compound & symmetry & system & functional & remark & distance between iron and its closest atom in the bulk, charge -1 [Å] & Löwdin partial charge of Fe in the bulk for the -1 charge state [e] & Hirshfeld μ(Fe), bulk site, charge state -1 [μB] \\
\hline
SiC & F-43m & Fe on Si's site at the C core of the Lomer edge dislocation, Burgers vector 1/2⟨110⟩, line along ⟨110⟩, glide plane (001), core structure: 5/7 ring, one defect per 12.3 Å of line & r2SCAN & the crystal between the cell's cores is strongly sheared & 2.00 & 1.36 & 3.64 \\